Computed values

Calculations on the reaction La* + 3 Cl* + 3 H2(g) → La vacancy + LaH3(g) + 3 HCl(g) at a top La atom (originally bonded to 8 Cl) on LaCl3(10-10) (1.96 nm² cell) with ωB97M-V//r2SCAN+rVV10 (remark: r2SCAN+rVV10 missed its lab check on which materials etch) yield an overall reaction energy per removed atom of 12.66 eV.
With HSE06-D3(BJ)//r2SCAN+rVV10, we obtain for the reaction [C2H3O2]* + Ru(PhEt)(Et-chd) → [C2H3O2]Ru(PhEt)* + Et-chd (Ru(PhEt)(Et-chd) = (1-ethyl-1,4-cyclohexadiene)(ethylbenzene)ruthenium) at a full inhibitor layer of acetic acid (bound by AcOH + OH* → C2H3O2* + H2O; 3.4 per nm²), less one molecule per cell, on amorphous SiO$_2$ with 4.1 OH per 100 Å² of surface (A = 1.45 nm² per cell) (remark: not checked against measurements; one patch of a glass that a learned potential made; the slab has a lower form) a ΔE$_r$ for non-interacting reactants going to non-interacting products of 2.43 eV.
With ωB97M-V without VV10//ωB97X-D3(BJ), we obtain for gaseous AsCl2(SMe) (name: dichloro(methanethiolato)arsine) (remark: not checked against measurements) an isotropic static electronic polarizability of 14.0 Å^3.
With rev-vdW-DF2, we obtain for Ti(OiPr)4 adsorbed on Mo(110), with half a layer of O in threefold hollows (2×1) (coverage 0.55 per nm², reacted: split into TiC9H21O3 (on Mo and O) and C3H7O (on Mo), 1 Ti-O bond opened) (remark: not checked against measurements; other products may be lower) an energy of reactive adsorption from the gas phase, negative for exothermic adsorption of -3.27 eV.
Calculations on an O atom (neighbours Ga at 1.88 Å (which has 4 O), Zn at 2.04 Å (4 O), In at 2.11 Å (5 O), Zn at 2.37 Å (4 O); 2.05 Å from the defect) at an O vacancy (charge +2; the missing O was bonded to 2 In and 2 Zn; nearest metals Zn at 2.1 Å, In at 2.3 Å, In at 2.4 Å, Zn at 2.6 Å and Ga at 3.2 Å) in amorphous InGaZnO$_4$ with r2SCAN with a full core hole (remark: such values missed their lab check; a learned potential made the glass) yield a defect-induced shift of the same atom's O K-edge onset of -0.24 eV and a defect-induced shift of the same atom's O K-edge absorption centroid of -0.39 eV.
With r²SCAN, we obtain for N at the coincidence interface of Ir(111) with β-Si3N4(0001) (substituting on the most compressed Ir site, one solute atom per 1.60 nm², matched at 25:3 surface cells, rotated by 30°, Si3N4 strained by 3.2% and 3.2%) (remark: not checked against measurements; an idealized interface, with no sites tried inside the Si3N4; the solute relaxes over 1 Å off that site) a segregation energy with respect to the interstitial solute in bulk Ir (negative if bound) of -2.42 eV.
Calculations on Ga(iPr)3 adsorbed on bare Cu(111) (coverage 0.67 per nm², intact) with vdW-DF2 (remark: the same calculation in r2SCAN+rVV10 missed its lab check; at best metastable, as a reacted form is lower in r2SCAN+rVV10) yield an adsorption energy (negative if bound) of -0.73 eV.
Calculations on the gas-phase dipolar dissociation e⁻ + Ga(OH$_2$) → H$_2$O⁺ + Ga⁻ + e⁻ with CCSD(T)//ωB97X-D3(BJ) (remark: not checked against measurements; an atom's spin-orbit lowering may be too small) yield a reaction threshold energy from thermochemistry at 0 K of 12.45 eV.